{"formula": "SnPtTe₄", "sg": "Imma", "xc": "GGA-PBEsol", "remark": "doubtful", "DOS near EF (about ±0.4 eV) [states/eV per atom]": 0.466}